Computed values

evGW@r2SCAN run on Cs4Cu4Te3Se (Cm) finished: calculated lowest direct band-gap energy E_dir = 2.397 eV
rVV10 run on TiZrSnS6 (Cm) finished: lowest q = 0 optical phonon frequency ν_opt (minus sign if imaginary) = -60.97 cm⁻¹